First-principles data

Compound & Symmetry & Method & Result \\
\hline
Ti2TaNbRu4 & Pmmm & PET-MAD-S 1.6 (machine-learned potential) & E_form -0.59 eV per atom \\
barium zirconium tin oxide BaZrSn₂O₇ & Imma, no. 74 & DFT (PBEsol) & mean atomic volume 13.4 Å3/atom \\